DFT results

When oxygen vacancy with 2 incorporated hydrogen atoms near the interface of amorphous Al<sub>2</sub>O<sub>3</sub> on amorphous SiO<sub>2</sub> (depth in a-Al<sub>2</sub>O<sub>3</sub> = 5.2 Å, relative to interface 1) is calculated with HISS (remark: one site in one model; a metastable level in HSE06; the passivant doesn't stay bonded at the defect; includes a wider rearrangement of the stack; an unsure charge correction; the same calculation in HSE06 missed its lab check), the thermodynamic transition level ε(+4/+3) relative to the valence band maximum of amorphous Al<sub>2</sub>O<sub>3</sub> is 4.86 eV.